DFT results

formula, space group, functional, result
K2ScSbSe4, #166, HSE06 hybrid DFT, calculated band gap Eg 1.49 eV
Ti7Nb2Si2C8, #164, r2SCAN meta-GGA, net spin moment 0.00 Bohr magnetons per atom